- CaLaAgSn [F-43m]: r2SCAN unscreened plasma energy of the conduction electrons 3.02 eV, lowest plasmon energy 11.16 eV, percentage of solar radiation absorbed by an opaque slab 48 %, visible light transmittance of a 10 nm film 21 %, absorptive part ε2 of the interband dielectric function averaged from 800 to 2500 nm 18
- SrMgAu5 [I-4m2, No. 119]: r2SCAN unscreened plasma energy of the conduction electrons 4.85 eV, smallest principal value of unscreened ħω_p 4.50 eV, plasmonic figure of merit −ε′/ε″ at 633 nm 0.64, percentage of solar radiation absorbed by an opaque slab 33 %, visible light transmittance of a 10 nm film 30 %, width of the hyperbolic region 0.00 eV
- Ru3Rh [P-6m2, No. 187]: r2SCAN unscreened plasma energy of the conduction electrons 7.58 eV, smallest principal value of unscreened ħω_p 6.35 eV, lowest plasmon energy 10.37 eV, plasmonic figure of merit −ε′/ε″ at 633 nm 0.02, percentage of solar radiation absorbed by an opaque slab 26 %, visible light transmittance of a 10 nm film 6 %
- Cu5Si2 [Cmcm, No. 63]: r2SCAN unscreened plasma energy of the conduction electrons 7.63 eV, smallest principal value of unscreened ħω_p 5.79 eV, lowest plasmon energy 17.30 eV, plasmonic figure of merit −ε′/ε″ at 633 nm 3.1, percentage of solar radiation absorbed by an opaque slab 21 %, visible light transmittance of a 10 nm film 51 %
- HgIBr3 [C2/m, No. 12]: r²SCAN+rVV10 unscreened plasma energy of the conduction electrons 1.54 eV, smallest principal value of unscreened ħω_p 0.03 eV, lowest plasmon energy 1.80 eV, spectral width of the transmission window above the plasmon 0.01 eV, percentage of solar radiation absorbed by an opaque slab 73 %, visible light transmittance of a 10 nm film 88 %
- Sc4Fe7Ge6 [Im-3m]: r2SCAN unscreened plasma energy of the conduction electrons 2.55 eV, lowest plasmon energy 17.51 eV, plasmonic figure of merit −ε′/ε″ at 633 nm 0.04, percentage of solar radiation absorbed by an opaque slab 43 %, visible light transmittance of a 10 nm film 27 %, absorptive part ε2 of the interband dielectric function averaged from 800 to 2500 nm 41
- Ca3Ag4Sn4 [Immm, No. 71]: r2SCAN unscreened plasma energy of the conduction electrons 4.60 eV, smallest principal value of unscreened ħω_p 2.10 eV, lowest plasmon energy 11.55 eV, plasmonic figure of merit −ε′/ε″ at 633 nm 0.04, percentage of solar radiation absorbed by an opaque slab 41 %, visible light transmittance of a 10 nm film 28 %
- Nb4GaC2Sb [P-6m2, No. 187]: r2SCAN unscreened plasma energy of the conduction electrons 4.23 eV, smallest principal value of unscreened ħω_p 2.54 eV, lowest plasmon energy 20.46 eV, percentage of solar radiation absorbed by an opaque slab 42 %, visible light transmittance of a 10 nm film 22 %, width of the hyperbolic region 0.00 eV
- W2Rh3Zn [P4/mmm, No. 123]: r2SCAN unscreened plasma energy of the conduction electrons 6.29 eV, smallest principal value of unscreened ħω_p 5.52 eV, lowest plasmon energy 13.86 eV, percentage of solar radiation absorbed by an opaque slab 36 %, visible light transmittance of a 10 nm film 13 %, width of the hyperbolic region 0.00 eV
- MnFe2B4 [Immm, No. 71]: r2SCAN unscreened plasma energy of the conduction electrons 2.76 eV, percentage of solar radiation absorbed by an opaque slab 46 %, visible light transmittance of a 10 nm film 21 %, absorptive part ε2 of the interband dielectric function averaged from 800 to 2500 nm 34
- Y3In [I4/mmm, No. 139]: r2SCAN unscreened plasma energy of the conduction electrons 1.41 eV, smallest principal value of unscreened ħω_p 1.33 eV, lowest plasmon energy 12.56 eV, plasmonic figure of merit −ε′/ε″ at 633 nm 0.36, percentage of solar radiation absorbed by an opaque slab 42 %, visible light transmittance of a 10 nm film 30 %
- Ba2Au3In4Ge [P-4m2]: r2SCAN unscreened plasma energy of the conduction electrons 3.68 eV, smallest principal value of unscreened ħω_p 2.08 eV, lowest plasmon energy 10.43 eV, plasmonic figure of merit −ε′/ε″ at 633 nm 0.47, percentage of solar radiation absorbed by an opaque slab 37 %, visible light transmittance of a 10 nm film 30 %